DFT results

At the r2SCAN meta-GGA level, NiHg₄ (Im-3m) (P = 6 GPa) shows a lowest ω_opt(Γ) (< 0 if imaginary) of 29.78 cm⁻¹. At the DFT (PBE) level, anti-NiAs-type niobium mononitride (under biaxial strain of -0.8% in the (0001) plane) shows a lowest ω_opt(Γ) (< 0 if imaginary) of 175.7 cm⁻¹. According to SevenNet-l3i5 (machine-learned potential), La₆ZnPbC₂ (P4/mmm) has a lowest ω_opt(Γ) (< 0 if imaginary) of -112.2 cm⁻¹. According to PET-OMat-S (machine-learned potential), HfTa₃C₄ (Pmmm) has a lowest ω_opt(Γ) (< 0 if imaginary) of 81.64 cm⁻¹.